Calculated properties

- Sr2SnF8 (C2/m, monoclinic): MS-B86bl ΔE_f -3.16 eV per atom
- TiIrZnAl (F-43m, cubic): r2SCAN+D3(BJ)-ATM ΔE_f -0.75 eV per atom
- TiTaSi (P4/nmm, tetragonal): PET-OMat-S (machine-learned potential) ΔE_f -0.50 eV per atom
- NbNiAg (P6_3/mmc, hexagonal): DFT-r2SCAN ΔE_f 0.15 eV per atom
- MoTaNb2C2 (P3m1): DFT-r2SCAN ΔE_f -0.54 eV per atom
- MnPt (Pmma): RPA@PBEsol (remark: not the ground state; doubtful: it includes the strain energy of another functional's geometry) ΔE_f -0.52 eV per atom
- Ba4AsSbBr2 (P2/m, monoclinic): DFT-PBEsol ΔE_f -1.62 eV per atom
- Mo2PtNi (Pmmm): DFT-r2SCAN ΔE_f -0.13 eV per atom